Simulation summary

[r2SCAN] LuRh in Pm-3m, cubic: nearest-neighbour Lu–Rh distance = 2.89 Å